* thallium magnesium manganese bromide TlMgMnBr5 (space group C2/c): r2SCAN+U+rVV10 electron density of states mass 2.0 m_e, effective density of conduction states at 300 K 7.3e+19 per cm³, distance to the next conduction band of its spin 0.00 eV, hole mass 2.4 m_e, hole density of states mass 4.5 m_e, effective density of valence states at 300 K 2.4e+20 per cm³
* orthorhombic YRbCs$_{2}$Cl$_{6}$ (space group Pmmn): r2SCAN+rVV10 electron density of states mass 0.68 m_e, effective density of conduction states at 300 K 1.4e+19 per cm³, distance to the next conduction band 0.03 eV, hole mass 4.1 m_e, hole density of states mass 9.3 m_e, effective density of valence states at 300 K 7.2e+20 per cm³
* trigonal PdZnCl$_{6}$ (space group P$\bar{3}$1c): r2SCAN+rVV10 electron density of states mass 11 m_e, effective density of conduction states at 300 K 9.6e+20 per cm³, distance to the next conduction band 0.00 eV, hole mass 4.6 m_e, hole density of states mass 12 m_e, effective density of valence states at 300 K 1e+21 per cm³
* CsMn2PuBr8 (space group R-3): r2SCAN+U+rVV10 electron density of states mass 23 m_e, effective density of conduction states at 300 K 2.8e+21 per cm³, distance to the next conduction band of its spin 0.01 eV, hole density of states mass 20 m_e, effective density of valence states at 300 K 2.3e+21 per cm³, distance to the next valence band of its spin 0.20 eV
* tetragonal In$_{2}$PoS$_{4}$ (space group I4/m): r2SCAN+rVV10 electron density of states mass 0.83 m_e, effective density of conduction states at 300 K 1.9e+19 per cm³, distance to the next conduction band 0.97 eV, hole mass 1.9 m_e, hole density of states mass 4.9 m_e, effective density of valence states at 300 K 2.7e+20 per cm³
* La2NTeF (space group I-4m2): DFT (r2SCAN) electron density of states mass 1.3 m_e, effective density of conduction states at 300 K 3.5e+19 per cm³, distance to the next conduction band 0.17 eV, hole mass 1.4 m_e, hole density of states mass 4.4 m_e, effective density of valence states at 300 K 2.3e+20 per cm³
* NaLa3SiS7 (space group P63): DFT (r2SCAN) electron density of states mass 2.0 m_e, effective density of conduction states at 300 K 7.2e+19 per cm³, distance to the next conduction band 0.40 eV, hole mass 1.5 m_e, hole density of states mass 1.7 m_e, effective density of valence states at 300 K 5.4e+19 per cm³
* orthorhombic PtKCsP$_{2}$ (space group Cmcm): r2SCAN+rVV10 electron density of states mass 2.9 m_e, effective density of conduction states at 300 K 1.2e+20 per cm³, distance to the next conduction band 0.31 eV, hole mass 0.61 m_e, hole density of states mass 3.0 m_e, effective density of valence states at 300 K 1.3e+20 per cm³
* rhombohedral NdGa$_{3}$B$_{4}$O$_{12}$ (space group R32): DFT (r2SCAN) electron density of states mass 0.63 m_e, effective density of conduction states at 300 K 1.2e+19 per cm³, distance to the next conduction band 0.56 eV, hole mass 5.3 m_e, hole density of states mass 7.0 m_e, effective density of valence states at 300 K 4.7e+20 per cm³
* orthorhombic AgRb$_{2}$BrF$_{8}$ (space group Immm): DFT (r2SCAN) electron density of states mass 41 m_e, effective density of conduction states at 300 K 6.5e+21 per cm³, distance to the next conduction band 2.43 eV, hole mass 19 m_e, hole density of states mass 20 m_e, effective density of valence states at 300 K 2.2e+21 per cm³
* orthorhombic NiLi$_{5}$Cl$_{8}$ (space group Cmmm): r2SCAN+U electron density of states mass 3.2 m_e, effective density of conduction states at 300 K 1.5e+20 per cm³, distance to the conduction bottom of the other spin 1.82 eV, hole mass 11 m_e, hole density of states mass 8.5 m_e, effective density of valence states at 300 K 6.3e+20 per cm³
* Na2GeOsO6 (space group P1): DFT (r2SCAN) electron density of states mass 7.3 m_e, effective density of conduction states at 300 K 5e+20 per cm³, distance to the next conduction band of its spin 0.13 eV, hole mass 6.2 m_e, hole density of states mass 9.3 m_e, effective density of valence states at 300 K 7.1e+20 per cm³